Calculated properties

Sc_Ga + Sc_Ga defect pair at the 180° domain wall parallel to (213̄0) in hexagonal wurtzite GaN, IDB* domain wall, kink-to-kink distance 2½ cells, step carried by the kinks already present, charge 0, two-site defect at (0.333, 0.667, 0) and (-0.667, -0.333, 0) of the nonpolar parent unit cell, planar defect density of 1 per 87 Å² of wall by PBEsol on r2SCAN+rVV10 geometries (remark: not checked against measurements) → trapping energy of the defect at the domain wall, positive if attractive 0.119 eV, unsigned energy difference of the defect between the two domains 0.000 eV
amorphous InGaZnO₄ generated with a cooling rate of 270 K/ps, O atom (neighbours Ga at 1.92 Å (which has 4 O), In at 2.19 Å (3 O), In at 2.34 Å (5 O), In at 2.40 Å (6 O); 2.75 Å from the defect) at an O vacancy holding one H (charge 0; as H on metal; the missing O was bonded to 2 In and 2 Zn; nearest metals Zn at 1.9 Å, In at 2.0 Å, In at 2.5 Å, Zn at 2.8 Å and In at 3.5 Å) by LAK on r2SCAN geometries (remark: a learned potential made the glass; this form is never the stable one in HSE06) → Ns↑ − Ns↓ in the atom's PAW sphere 0.004 electrons, np↑ − np↓ within the atomic PAW sphere 0.054 electrons